Computed values

Task: estimate the rev-vdW-DF2 result for CHOH adsorbed on Mo(110) precovered with 1.1 PhMe per nm² (1.75 nm² cell).
Answer: minimum bond length from adsorbed-species carbon to surface molybdenum 2.14 Å, minimum bond length from adsorbed-species hydrogen to surface molybdenum 1.92 Å, d_C–H of the adsorbed species 1.24 Å, d_C–O of the adsorbed species 1.41 Å and d_O–H of the adsorbed species 0.98 Å